Computed values

[r²SCAN+rVV10] single-layer SnS-type SnSiS2 with upper Si/S and lower Sn/S atoms, energy minimum from a 2 × 2 cell search, on the polar lattice, sym. P1 (remark: not checked against measurements; the gap closes away from the polar form, so it's sensitive to the k-mesh; only roughly relaxed, and may have returned to the polar or another known form): energy relative to the polar phase = -169.00 meV per 4-atom cell
[DD-r²SCAN] c-In2O3, In-site Hg, 6-coordinate In site, mean In–O bond length 2.19 Å, spin-only moments 0 μB (charge +1) and 1 μB (charge 0) (remark: a lower electronic state was found; such values missed their lab check): energy released on relaxing charge state +1 from the equilibrium geometry of charge state 0 to its own = 0.89 eV, SHR in charge state +1, from the geometry of charge state 0 = 20, effective harmonic phonon energy of the q = +1 potential energy curve in the +1/0 configuration coordinate diagram = 39 meV, energy released on relaxing charge state 0 from the equilibrium geometry of charge state +1 to its own = 1.09 eV, SHR in charge state 0, from the geometry of charge state +1 = 26, effective harmonic phonon energy of the q = 0 potential energy curve in the +1/0 configuration coordinate diagram = 37 meV
[r²SCAN] AlRu (#221), B on Al's site near Al on Ru's site (remark: not checked against measurements): formation energy relative to that of off-center B on Ru's site = -0.70 eV
[HSE] Si, pair made of a substitutional Ga impurity and an interstitial Ni atom, charge 0, spin 1/2, about Cs symmetry, nucleus: Si with 4 Si at 2.34 to 2.46 Å and 1 Ni at 2.36 Å, 2.36 Å from the atom with the most spin, mean of 2 alike: Voronoi spin population of the atom = -0.003 electrons, l = 0 projected spin population in the atom's PAW sphere = -0.002 electrons, p-projected spin magnetization within the atom's PAW sphere = -0.005 electrons, integrated d spin density inside the atomic PAW sphere = 0.003 electrons